{"compound": "clean C54-TiSi2(001) slab", "system": "surface Si atom (bonded to 4 Ti and 3 Si, and to Zn of the adsorbate; level with the adsorbate-free surface's top heavy atom; one of 2 alike) beside intact adsorbed ZnMe2, coverage 0.64 per nm²", "method": "r2SCAN+rVV10", "remark": "the thin slab distorts; the surface is metastable, as it has a lower form", "shortest Si-Ti bond distance [Å]": 2.50, "Si-Ti bond length (max) [Å]": 2.83, "shortest Si–Si bond length [Å]": 2.53, "longest Si-Si bond distance [Å]": 2.59, "d(Si–Zn_ads) [Å]": 2.43}